r2SCAN gives an O atom (bonded to 2 In and 2 Zn; 3.16 Å from the defect) at interstitial H (charge -1; as H on metal; nearest metals Zn at 1.7 Å, In at 1.8 Å, Zn at 2.9 Å, In at 3.2 Å and Ga at 3.3 Å) in low-density a-InGaZnO₄ (ρ = 4.75 g/cm³) (remark: such values missed their lab check; a learned potential made the glass; usually not the lowest form at this charge) an oxygen-17 quadrupolar coupling C_Q of 1.54 MHz and an EFG asymmetry parameter η of 0.13.